compound  system  functional  remark  result
Sr,W-codoped polar orthorhombic HfO<sub>2</sub> (Pca2₁) with 3.12% Sr and 3.12% W on the cation sites  zero pressure, single Hf<sub>30</sub>SrWO<sub>64</sub> SQS realization, uniform (no nucleation or domain walls) switching via Pbcm with through-plane O displacement past the cations  GGA-PBEsol  the same calculation in r2SCAN+rVV10 missed its lab check; real films switch at far lower fields  intrinsic coercive field from max. dE/dP along the path, forward switching 18.3 MV/cm; intrinsic E<sub>c</sub> from the steepest slope of the path (backward) 20.4 MV/cm
HI on Ir(111) in the presence of preadsorbed EtCp (1.9 ligands/nm²)  1.61 nm² surface supercell  optB88-vdW//rev-vdW-DF2  the same calculation in rev-vdW-DF2 missed its lab check on clean surfaces; an adsorbed state may be short-lived; the clean surface was searched harder than the layer; the clean surface's cell may differ in width; it binds differently on the clean surface  adsorption energy difference from the bare surface (positive if weaker) 0.16 eV